{"formula": "Hg2ZnSe3", "sg": "C2", "xc": "SevenNet-0+D3(BJ) (machine-learned potential)", "bulk modulus [GPa]": 32}
{"formula": "SnBr2", "sg": "P-3m1", "xc": "rev-vdW-DF2", "bulk modulus [GPa]": 16}
{"formula": "K6BiAs", "sg": "P4/mmm", "xc": "MACE-MPA-0 (machine-learned potential)", "bulk modulus [GPa]": 13}
{"formula": "TaNbCN", "sg": "Pmm2", "xc": "PET-OMat-S (machine-learned potential)", "bulk modulus [GPa]": 302}
{"formula": "Mn", "sg": "Fm-3m", "xc": "PET-OMat-S (machine-learned potential)", "bulk modulus [GPa]": 75, "experiment": "Mn (I-43m): bulk modulus = 118 GPa (293 K)"}
{"formula": "CSi2", "sg": "Cm", "xc": "DFT-PBEsol", "bulk modulus [GPa]": 142}
{"formula": "Sb2SSeTe", "sg": "R3m", "xc": "PET-MAD-S 1.6+D3(BJ) (machine-learned potential)", "bulk modulus [GPa]": 30}
{"formula": "Fe6PtPd", "sg": "P4/mmm", "xc": "EAM (force field)", "bulk modulus [GPa]": 148}
{"formula": "Rh", "xc": "GFN1-xTB (tight binding)", "bulk modulus [GPa]": 193, "experiment": "bulk modulus = 280 GPa (fcc, 298 K, annealed)"}
{"formula": "WHfSi2O8", "sg": "Pm", "xc": "CHGNet 0.3.0 (machine-learned potential)", "bulk modulus [GPa]": 217}
{"formula": "Li2BiNbO6", "sg": "P4/m", "xc": "SevenNet-l3i5 (machine-learned potential)", "bulk modulus [GPa]": 115}
{"formula": "ScYAl2O6", "sg": "P4/mmm", "xc": "DFT-PBEsol", "bulk modulus [GPa]": 216}